Calculated properties

## InGaZnO4 in R3m, [0001] axis strained by -3.6%, remaining dimensions unchanged
DFT (PBEsol) results
energy relative to the unstrained cell: 13.48 meV/atom
uniaxial stress, positive in tension: -10.10 GPa

## Bi2RuVO6 in P4/mmm
r2SCAN meta-GGA results
remark: doubtful
density of states within about 0.2 eV of the Fermi level: 0.494 states/eV per atom
spin polarisation near the Fermi level: 81.05 %
largest spin moment on one atom: 1.164 μB